{"formula": "ScIr3", "sg": "Pm-3m", "case": "on the lattice of TiIr3", "xc": "MS2", "density of states within about 0.2 eV of the Fermi level [states/eV per atom]": 0.942, "mean Fermi velocity [10⁵ m/s]": 4.270}
{"formula": "Nb₃Rh", "sg": "Pm3̄n, #223", "case": "uniaxial [110] strain of +1%", "xc": "r²SCAN", "density of states within about 0.2 eV of the Fermi level [states/eV per atom]": 0.659, "energy relative to the unstrained cell [meV/atom]": 1.109, "uniaxial stress, positive in tension [GPa]": 2.114}
{"formula": "V₂In", "sg": "I4/mmm, #139", "xc": "DFT-LDA", "density of states within about 0.2 eV of the Fermi level [states/eV per atom]": 0.700, "mean Fermi velocity [10⁵ m/s]": 3.465}
{"formula": "BaCrF₆", "sg": "R3̄m, #166", "xc": "DFT-LDA", "density of states within about 0.2 eV of the Fermi level [states/eV per atom]": 0.878, "spin polarisation near the Fermi level [%]": 100, "largest spin moment on one atom [μB]": 1.774}
{"formula": "Ba₂CuS₃", "sg": "Immm, #71", "xc": "HSE", "density of states within about 0.2 eV of the Fermi level [states/eV per atom]": 0.093, "shear modulus (Hill average) [GPa]": 26.58, "Young's modulus (Hill average) [GPa]": 67.40, "Poisson's ratio (Hill average)": 0.268, "longitudinal speed of sound in a polycrystal [km/s]": 4.328, "transverse speed of sound in a polycrystal [km/s]": 2.437}
{"formula": "TaTiW₆", "sg": "P4/mmm, #123", "xc": "GGA-PBEsol", "remark": "doubtful", "density of states within about 0.2 eV of the Fermi level [states/eV per atom]": 0.545}
{"formula": "D03 Mg₃La", "xc": "r²SCAN", "density of states within about 0.2 eV of the Fermi level [states/eV per atom]": 0.453, "mean Fermi velocity [10⁵ m/s]": 6.137, "Drude plasma energy (mean over directions) [eV]": 4.145, "resistivity times mean free path, ρλ (mean over directions) [10⁻¹⁶ Ω m²]": 17.45}
{"formula": "InAl2P2Sb", "sg": "P3m1", "xc": "WC", "density of states within about 0.2 eV of the Fermi level [states/eV per atom]": 0.157}
{"formula": "MgGdCu2", "sg": "Fm-3m", "xc": "r²SCAN", "density of states within about 0.2 eV of the Fermi level [states/eV per atom]": 0.622, "mean Fermi velocity [10⁵ m/s]": 5.081, "spin polarisation near the Fermi level [%]": -0.89, "shear modulus (Hill average) [GPa]": 22.56, "Young's modulus (Hill average) [GPa]": 61.28, "elastic constant C11 [GPa]": 104.3}
{"formula": "GaBNSb", "sg": "P3m1, #156", "case": "under biaxial strain of +2.4% in the (0001) plane", "xc": "HISS", "density of states within about 0.2 eV of the Fermi level [states/eV per atom]": 0.083}
{"formula": "HfVP", "sg": "P6̄2m, #189", "xc": "HSE", "density of states within about 0.2 eV of the Fermi level [states/eV per atom]": 0.194, "spin polarisation near the Fermi level [%]": -50.38, "largest spin moment on one atom [μB]": 1.538}
{"formula": "AuPd₂Sn₂Sb", "sg": "R3̄m, #166", "xc": "HSEsol", "remark": "doubtful", "density of states within about 0.2 eV of the Fermi level [states/eV per atom]": 0.363}
{"formula": "Ta₂V₅", "sg": "I4/mmm, #139", "case": "using the Ta₂Nb₅ cell parameters", "xc": "GGA-PBEsol", "density of states within about 0.2 eV of the Fermi level [states/eV per atom]": 1.964}
{"formula": "PtPd₂In", "sg": "P4/mmm, #123", "xc": "vdW-DF3-opt2", "density of states within about 0.2 eV of the Fermi level [states/eV per atom]": 0.806, "mean Fermi velocity [10⁵ m/s]": 3.597}
{"formula": "TiNiCuSi2", "sg": "I-4m2", "xc": "SG4", "density of states within about 0.2 eV of the Fermi level [states/eV per atom]": 0.387}
{"formula": "Y₃Al", "sg": "Pm3̄m, #221", "xc": "WC", "density of states within about 0.2 eV of the Fermi level [states/eV per atom]": 1.192, "mean Fermi velocity [10⁵ m/s]": 3.028}